First-principles data

Task: estimate the r2SCAN+rVV10 result for the reaction Si-H + H2O → Si-OH + H2 of one molecule with one Si-H bond in amorphous Si52N56H16 (a model of Si-rich SiN:H at 13 at.% H concentration) (mean over 3 typical bonds) (remark: this method missed its lab check on reaction energies; the glass is a bond-switching model).
Answer: reaction energy E_rxn (w.r.t. the isolated molecule and bare glass, by-product outgassed, negative if downhill) -1.09 eV

Task: estimate the ωB97M-V//ωB97X-D3(BJ) result for gaseous NbF4(C2H4) (name: (ethylene)tetrafluoroniobium) (remark: not checked against measurements).
Answer: adiabatic electron affinity (AEA) 2.45 eV

Task: estimate the HSE06 result for C_O near the interface of an a-SiO2 layer on a-InGaZnO4 (model #2) (2.0 Å into the amorphous InGaZnO4 from interface 1) (remark: one site in one model; one charge is only metastable; the glass itself may hold the carrier; includes a wider rearrangement of the stack; this method missed its lab check).
Answer: (+1/0) charge transition level above the a-InGaZnO4 VBM 2.75 eV

Task: estimate the rev-vdW-DF2 result for HF adsorbed on the Mo(110) surface precovered with 8.0 × 10^14 O atoms/cm² (1.12 nm² cell).
Answer: sum of net atomic Bader charges over the adsorbate -0.03 e, change in work function due to adsorption 0.02 eV and largest harmonic frequency of the adsorbed species 2605 cm⁻¹

Task: estimate the DD-r2SCAN result for Zr at the Hf position adjacent to interstitial H (Zr_Hf–H_i) in monoclinic hafnium oxide (net spin 0 μB at charge +1 and 1 μB at charge 0) (remark: one charge is never the lowest (negative U); the host also self-traps holes; such values missed their lab check).
Answer: Eem^vert (h⁺ capture, initial q = 0) 4.60 eV

Task: estimate the RPBE on rescaled r2SCAN geometries result for interstitial P (P_i) in copper dialuminide (space group I4/mcm, no. 140) (under 1 bar each of PH3 and H2, if no compound forms) (remark: not checked against measurements).
Answer: log10 of the equilibrium concentration of dissolved P in atoms per host atom at 100 °C -11.8, log10 of the equilibrium concentration of dissolved P in atoms per host atom at 400 °C -6.1 and log10 of the equilibrium concentration of dissolved P in atoms per host atom at 800 °C -3.3

Q: What does r2SCAN+rVV10 give for Si-doped t-HfO2 (P42/nmc, 6.25% Si on cation sites) (clamped to the polar phase's (111) plane at +1% biaxial strain, in its own lowest orientation, one quasi-random Hf30Si2O64 cell) (remark: not checked against measurements; the tetragonal cell is distorted, and is tetragonal only on average)?
A: The mean high-frequency relative permittivity is 4.62.

Q: What does r2SCAN ΔSCF on r2SCAN+rVV10 geometries give for a Cl atom (bonded to W, and to Al and Ru of the surface) of intact adsorbed WOCl4 on bare RuAl (110) substrate (coverage 1.00 per nm²) (remark: its lab check passed, but had no case like this; at best metastable, as a reacted form is lower)?
A: The Cl 2p3/2 core-level binding energy relative to EF (calibrated against one experimental peak) is 198.51 eV.

Task: estimate the transition-state theory on optB88-vdW//r2SCAN+rVV10 result for butylphosphonic acid adsorbed on a-TiO2 (4.1 OH/nm²) (1.46 nm² cell, gas at 10 Pa) (remark: not checked against measurements; one patch of a glass that a learned potential made).
Answer: lg θeq for molecular adsorption at 250 °C, with no reactions considered 0.0

Q: What does HSE06 (relaxed in HSE06) give for interstitial hydrogen in amorphous indium gallium zinc oxide (In:Ga:Zn = 1:2:1) (171-atom sample no. 5, Fermi level at the conduction band minimum, against ½H2) (remark: a learned potential made the glass; not checked against measurements)?
A: The E_f at the most stable site (q = +1) is -0.58 eV and the formation energy at the most stable site in charge state -1 (hydride only at charge -1) is 0.05 eV.

Task: estimate the ωB97M-V//ωB97X-D3(BJ) result for gaseous MoMeCl5 (name: pentachloro(methyl)molybdenum).
Answer: energy change of the cation on relaxation from the neutral geometry (with rearrangement) -3.32 eV and anion energy change on optimisation from the neutral molecule's geometry -0.28 eV

Task: estimate the r2SCAN+rVV10 result for fluorinated wurtzite ZnO(0001) (5.6 bridging F/nm²) after substitution of 0.9 O/nm² by 2 F each (1.08 nm² cell) (remark: a rebuilt layer, which a real surface needn't reach; from a provisional projection; the polar slab has an unscreened field).
Answer: pre-modification mean ICOHP of intact back-bonds to F and O at surface Zn sites that receive 1 added F -1.73 eV and mean ICOHP of the retained back-bonds between surface Zn bound to 1 newly introduced F and its F and O neighbours, following modification -1.71 eV